Within r2SCAN, TiIrZn [P-3m1] is found to have a n(Ti 3d) per atom summed over filled states of 3.0, a Ti 3d-band center vs. EF (occupied states) of -2.89 eV, a n(Ir 5d) per atom summed over filled states of 8.1, an Ir 5d-band center vs. EF (occupied states) of -3.66 eV, a n(Zn 3d) per atom summed over filled states of 10 and a Zn 3d-band center vs. EF (occupied states) of -7.84 eV.
Within r2SCAN, BeGaAlSe4 [I-4] is found to have a n(Ga 4s) per atom summed over filled states of 1.0, a mean energy of the filled gallium 4s states measured from the valence band edge of -6.87 eV, a n(Ga 4p) per atom summed over filled states of 1.7, a n(Al 3p) per atom summed over filled states of 1.6, a n(Se 4p) per atom summed over filled states of 4.5 and a mean energy of the filled selenium 4p states measured from the valence band edge of -2.40 eV.
C15H10N2O [P-1] was studied in r²SCAN+rVV10, where its n(N 2p) per atom summed over filled states equals 3.5 and its mean energy of the filled nitrogen 2p states measured from the valence band edge equals -3.10 eV.
Within r²SCAN+rVV10, C26H36N2O12Zn3 [P-1] is found to have a n(N 2p) per atom summed over filled states of 3.7, a mean energy of the filled nitrogen 2p states measured from the valence band edge of -4.46 eV, a n(H 1s) per atom summed over filled states of 0.7, a mean energy of the filled hydrogen 1s states measured from the valence band edge of -4.62 eV, a n(Zn 3d) per atom summed over filled states of 9.9 and a mean energy of the filled zinc 3d states measured from the valence band edge of -4.12 eV.